Crystal; Symmetry; Case; Functional; Remark; Result
Nb₈C₇N; P3̄m1; -; DFT (PBE); -; "average DOS within approximately ±0.4 eV of the Fermi level 0.459 states/eV per atom; mixing enthalpy with respect to P63/mmc NbN and P63/mmc NbC -8.188 meV atom⁻¹"
SnPtSe₄; P3̄m1; chlorine-on-selenium substitution (Cl_Se) (next to 3 Pt), site fraction 1/16; PBE+D3(BJ); doubtful; average DOS within approximately ±0.4 eV of the Fermi level 0.246 states/eV per atom